Calculated properties

wurtzite ZnO (space group No. 186), Ir_{Zn} center, charge 0, spin 3/2, about C3v symmetry, nucleus: Zn with 4 O at 1.96 to 1.98 Å, 3.26 Å from the atom with the most spin, mean of 6 alike by DD-PBE0 on HSE06 geometries => ⁶⁷Zn quadrupolar coupling constant C_Q -3.22 MHz, net spin within the atom's Voronoi cell 0.008 electrons